Computed values

Sc2CSe (P63/mmc, #194)
functional: DFT-PBEsol
formation energy per atom: -1.25 eV per atom

La4NiIn3 (Pmm2, #25)
functional: r2SCAN+rVV10
formation energy per atom: -0.47 eV per atom

V2Al (Cmcm)
functional: DFT-PBEsol
formation energy per atom: -0.14 eV per atom

Y2NbVO8 (I-4, #82)
functional: DFT-r2SCAN
formation energy per atom: -3.41 eV per atom

BaLaZn2In2 (P-3m1)
functional: r2SCAN+SOC
formation energy per atom: -0.54 eV per atom

CsKGeCl6 (F-43m, #216)
functional: DFT-r2SCAN
formation energy per atom: -1.62 eV per atom

Na2Cu2HfTe4 (C2/m)
functional: MACE-MPA-0 (machine-learned potential)
formation energy per atom: -0.64 eV per atom

MgHgSi2P4 (I-4, #82)
functional: DFT-r2SCAN
formation energy per atom: -0.33 eV per atom

zirconium(IV) oxide (C2/m, #12)
functional: DFT (LDA)
remark: doubtful: it includes the strain energy of another functional's geometry
formation energy per atom: -3.75 eV per atom
measured: ZrO2 (phase not stated): formation enthalpy -1080 kJ/mol (298 K)

Cd3Hg2Zn2S7 (R3m, #160)
functional: PET-OMat-S (machine-learned potential)
formation energy per atom: -0.52 eV per atom

MgPb3SnS5 (R3m, #160)
functional: mBEEF
formation energy per atom: -0.67 eV per atom

Sr2PdGa3 (P-6m2)
functional: DFT (LDA)
formation energy per atom: -0.59 eV per atom